Task: estimate the r2SCAN+rVV10 result for the Ca₅YWO₅NF₆(11̄0) surface (space group P1).
Answer: surface energy 0.9 J/m²

Q: What does r2SCAN+rVV10 give for the (01-15) surface of BaSn2Bi (space group R-3m) (remark: perhaps lowered by a distortion)?
A: The surface energy is 0.6 J/m².

Q: What does r2SCAN+rVV10 give for the Pd₈Au₇In₃(331) surface (space group Cmmm)?
A: The surface energy is 1.4 J/m².

Task: estimate the r2SCAN result for the (101) surface of CaCu4Zn5In2 (space group P4/mbm).
Answer: surface energy 1.1 J/m²

Task: estimate the r2SCAN result for the HoAl₃(011̄2) surface (space group R3̄m).
Answer: surface energy 1.3 J/m²

Q: What does r2SCAN give for the beta-tantalum oxynitride(111̄) surface?
A: The surface energy is 1.4 J/m².

Q: What does r2SCAN give for the (131) surface of Ti2NbAl3 (space group Cmmm)?
A: The surface energy is 1.9 J/m².

Q: What does r2SCAN give for the (210) surface of Nb5WOs2 (space group P-4m2)?
A: The surface energy is 2.9 J/m².

Q: What does PBEsol give for the (10-12) surface of AlTi2TaN4 (space group P63/mmc)?
A: The surface energy is 2.0 J/m².

Q: What does r2SCAN give for the gamma''-NbNi₃(110) surface (space group I4/mmm) (spin-paired calculation)?
A: The surface energy is 2.8 J/m².

Task: estimate the r2SCAN result for the Mn₂Co₃Ga(112̄1) surface (space group P3̄m1).
Answer: surface energy 2.3 J/m²

Q: What does r2SCAN give for the (104) surface of Sc3Cu5 (space group P4/mmm)?
A: The surface energy is 1.6 J/m².

Task: estimate the r2SCAN result for the (101̄0) facet of TiP (titanium phosphide) (space group P6₃/mmc).
Answer: surface energy 1.4 J/m²

Q: What does r2SCAN give for the (101) surface of BaSr3Ag4 (space group Pm)?
A: The surface energy is 0.5 J/m².

Q: What does r2SCAN give for the (001) surface of Ni8In3GaN2 (space group P21/m) (no spin)?
A: The surface energy is 1.0 J/m².

Task: estimate the r2SCAN result for the (0001) surface of ZnTa3S6 (space group P6322).
Answer: surface energy 0.5 J/m²